Formula & Symmetry & System & Theory & Remark & Result \\
\hline
adsorbate-free Cu(100) & - & Cl atom (bonded to Mo) of intact adsorbed MoO2Cl2, coverage 0.99 per nm² & RPBE ΔSCF on r2SCAN+rVV10 geometries & its lab check passed, but had no case like this; at best metastable, as a reacted form is lower; a charge-transfer final state, so the main line may lie higher & Cl 2p3/2 binding energy (referenced to the Fermi level, calibrated to one measured line) 198.50 eV \\
reaction Nb(Cp)* → Nb(cyclo[CCHCHCHCH])* + H* on Si-terminated NbSi2(10-12) precovered with 15.6 Si per nm² & - & 1.53 nm² cell & r2SCAN+rVV10//rev-vdW-DF2 & the same calculation in rev-vdW-DF2 missed its lab check on clean surfaces' barriers; the layer has a lower arrangement that the search missed; the saddle has no imaginary mode on a rigid slab; the surface itself rearranges; counts from the reactant's rearranged layer; the layer is metastable; the barrier may be too low, as DFT didn't follow the whole path; the saddle is mainly another motion than the bond's breaking & ΔΔE_TS (covered − clean, each vs. gas phase) 0.32 eV \\
zirconium disilicide (ZrSi2) & Cmcm & vacancy-mediated migration of Ti, on Zr's site, paired with a vacancy of Zr, axes c < a < b & r2SCAN & not checked against measurements & vacancy–solute binding energy, positive for attraction 0.15 eV \\
metallic silver (Ag) & Fm-3m & N in an interstitial position (N(i)), most stable site, N next to 6 Ag, N taken from NH3 with release of H2 & RPBE on rescaled r2SCAN geometries & the same calculation in r2SCAN missed its lab check on heats of solution & heat of solution without zero-point correction 4.34 eV; zero-point-corrected dissolution energy (zero-point term from r²SCAN) 3.90 eV \\
In-Ga-Zn oxide (amorphous, 2:3:1 metal atomic ratio) & - & Ga atom (bonded to 5 O; 3.62 Å from the defect) (the higher in coupling of 2 such) at an O vacancy (charge 0; the missing O was bonded to 1 In and 2 Ga; nearest metals In at 1.3 Å, Ga at 1.8 Å, Ga at 2.4 Å, In at 3.3 Å and Zn at 3.5 Å) & LAK on r2SCAN geometries & such values missed their lab check; a learned potential made the glass; the sign means little, as η is near 1 & ⁷¹Ga C_Q -10.7 MHz \\
decomposition of CH3CH2I* into CH2CH2I* and H* over Rh(111) with MeCp preadsorbed at 1.9 × 10¹⁴ cm⁻² & - & 1.57 nm² cell & RPBE//rev-vdW-DF2 & any barrier to entering the layer is left out; only an estimate, as no saddle converged; a reactant or product has no intact minimum; further bonds break past the saddle & apparent activation barrier, referenced to the gas-phase reactant 1.45 eV \\
AlTi2N & P63/mmc & Ti-site Li (Li(Ti)) & RPBE on r2SCAN geometries & not checked against measurements & Li impurity formation energy, referenced to bulk Li and bulk Ti 1.65 eV \\
Nb2O5 glass & - & one triplet O2 molecule, at one cell's lowest site, centred 1.17 Å from the nearest atom of the undisturbed glass, closest contact O to O 2.67 Å & r2SCAN+rVV10 & not checked against measurements; a learned potential made the glass; bonds of the glass change; the search can miss sites where the gas takes an electron or reacts; counted from a lower form of the glass & binding energy of the dissolved species in the host (free gas as zero, negative if bound) -0.12 eV; ZPE term in the dissolution energy 0.04 eV \\
antiferrodistortive strontium titanium trioxide & - & Ti-site Cd (Cd(Ti)), net spin 1 μB at charge -1 and 0 μB at charge -2 & HISS + one-dimensional multiphonon theory with HSE06 coupling & one charge is never the lowest (negative U); depends on the cell's size; may include a distortion of the host itself; from an extrapolated curve; other routes probably dominate; such values missed their lab check badly, and real capture can be far faster & hole capture cross-section σp at 300 K via direct multiphonon emission, defect charge q = -2 before capture 1.6e-16 cm² \\
interstitial H near the interface of Al2O3 on Al0.25Ga0.75N(0001) & - & 5.0 Å into the Al0.25Ga0.75N from interface 2, the N face, (000-1), of Al0.25Ga0.75N against Al2O3, bonded to 1 N at charge +1, bonded to 1 Al + 2 Ga at charge -1 & HSE06 & one site in one model; this method missed its lab check; includes rebonding & ΔQ (+1/-1) 7.8 amu^½ Å \\
wurtzite aluminium nitride & P63mc & vacancy–C defect pair (V(N)–C(N)), charge 0, Cs symmetry & r2SCAN & - & mean C–Al distance (defect C to 3 Al neighbours) 1.884 Å; total spin magnetic moment 0 μB \\
amorphous oxide of In and Ga in the atomic ratio 1:2 & - & O atom (bonded to 2 In and 1 Ga at 1.84 to 2.30 Å), defect-free, quenched sample 4 & r2SCAN with semicore states & such values missed their lab check; a learned potential made the glass & oxygen-17 quadrupolar coupling C_Q -3.97 MHz \\
Mn diffusion along the (10-12)[1-210] symmetric tilt grain boundary in hcp Ru & - & - & r2SCAN & this method missed its lab check; may depend on the cell's width & activation energy difference relative to bulk diffusion, along the easiest direction -1.27 eV; ΔQ + E_seg for the direction of lowest activation energy, with ΔQ = Qgb − Q_bulk -1.65 eV \\
initial complex of Ru(CH3)2Cl2 with Al(CH3)3 on the gas-phase ligand-exchange pathway to Ru(CH3)3Cl + Al(CH3)2Cl & - & triplet & PW6B95-D3(BJ)//ωB97X-D3(BJ) & not checked against measurements & relative enthalpy at 298 K (vs. separated reactants) -76.5 kJ/mol \\
the gas-phase ligand exchange TaH3(CH3O)2 + SiH4 → TaH4(CH3O) + SiH3OCH3 & - & - & CCSD(T)//ωB97X-D3(BJ) & not checked against measurements & enthalpy of reaction at 298 K 133.7 kJ/mol \\
initially bare amorphous InGaZnO4, after replacing 6.0 O per nm² by 2 Cl each & - & 1.16 nm² cell & r2SCAN+rVV10 & a rebuilt layer, which a real surface needn't reach; one patch of a glass that a learned potential made & change in vacuum level on surface modification, aligned to the potential in the slab interior 1.41 eV \\
reaction RhCl(CO)2* → RhCl(CO)* + CO* on Si-terminated MnP-type RhSi(011) (axes b < a < c) precovered with 7.6 Cl per nm² & - & 1.58 nm² cell & optB88-vdW//rev-vdW-DF2 & the same calculation in rev-vdW-DF2 missed its lab check on clean surfaces' barriers; the layer rearranges into a higher form than its reference, and a lower one may exist; an adsorbed state may be short-lived & activation energy (Ea) relative to the adsorbed reactant state 0.56 eV \\
In-Ga-Zn oxide (amorphous, 5:1:3 metal atomic ratio) & - & In atom (bonded to 5 O; 2.22 Å from the defect) at an O vacancy holding one H (charge +1; as H on metal; the missing O was bonded to 2 In and 2 Zn; nearest metals Zn at 1.9 Å, Zn at 2.0 Å, In at 2.2 Å, In at 2.4 Å and Ga at 3.3 Å) & r2SCAN & such values missed their lab check, which had only other elements; a learned potential made the glass & indium-115 quadrupolar coupling C_Q -207 MHz; asymmetry parameter of the nuclear quadrupole interaction 0.68 \\
ZnO(0001) (wurtzite, hydroxylated, 5.6 bridging OH/nm²) & - & surface Zn atom (bonded to 3 O, and to N of the adsorbate; 1.2 Å below the adsorbate-free surface's top heavy atom) beside intact adsorbed NH3, coverage 0.92 per nm² & PBEsol ΔSCF on r2SCAN+rVV10 geometries & the slab has an unscreened polarization field; the slab's own field lowers the top's lines by roughly 0.2 eV against the substrate's; its calibration, in a metal, may not carry over; a bond of the surface opens & Zn 2p3/2 binding energy (referenced to the vacuum level of the adsorbate-free surface, calibrated to one measured line) 1024.48 eV \\
pristine Mo(110) surface & - & reaction Hf(NMe2)4 → Hf(NMe2)3* + NMe2* (dissociative adsorption), 1.12 nm² cell & RPBE//r2SCAN+rVV10 & r2SCAN+rVV10 missed its lab check on barriers; a higher saddle may lie on the way; the saddle covers only a later part of the step; the saddle covers only part of the step & ΔE‡_rev 0.64 eV \\
single In adatom on clean Ge(100)-p(2×2) with buckled dimers & - & unreacted with the surface & PBEsol & the same calculation in r2SCAN+rVV10 missed its lab check & adsorption energy relative to the isolated gas-phase atom (positive = exothermic) 2.58 eV \\
beta-gallium sesquioxide & C2/m & Ti–C defect pair (Ti(Ga)–C(O)), charge 0, spin 1/2, on the Ga site with 6 O at a mean 2.00 Å and the O site with 3 Ga at a mean 1.87 Å, about Cs symmetry, nucleus: Ga with 3 O at 1.86 to 1.89 Å and 1 C at 1.89 Å, 1.89 Å from the atom with the most spin, mean of 2 alike & r2SCAN on HSE06 geometries & this charge is never the stable one; the isotropic part lacks core polarization; in a test radical the isotropic part was over 25% off the all-electron value & isotropic hyperfine parameter a(⁶⁹Ga) -130 MHz; dipolar hyperfine coupling T(⁶⁹Ga) (A∥ = A_iso + 2T) 4.34 MHz \\
SiH3Cl* → SiH3* + Cl* on Si-terminated IrSi(011) (b < a < c) with 7.6 Si nm⁻² preadsorbed & - & 1.57 nm² cell & harmonic transition-state theory on RPBE//rev-vdW-DF2 & the surface itself rearranges & log10 of the reverse rate constant in s⁻¹ at 300 °C, per site at unit coverages -1.7 \\
conversion of surface-bound Al(CH3)3 and PtF6 into surface-bound Al(CH3)3F and PtF5 on Pt(111) & - & - & harmonic transition-state theory on optB88-vdW//rev-vdW-DF2 & the same calculation in rev-vdW-DF2 missed its lab check on barriers; a bond is so stretched that an adsorbate may be little more than its pieces; only an estimate, as no saddle converged & log10 of the forward rate constant in s⁻¹ at 200 °C, per site at unit coverages 13.0; log10 of the forward rate constant in s⁻¹ at 300 °C, per site at unit coverages 13.1; log10 of the forward rate constant in s⁻¹ at 400 °C, per site at unit coverages 13.1; log10 of the reverse rate constant in s⁻¹ at 300 °C, per site at unit coverages -3.7 \\